Calculated properties

TPSS run on Cd₂SeTe (space group Pmn2₁, No. 31), (010) surface, film thickness 8.9 Å finished: electron affinity (EA) = 4.01 eV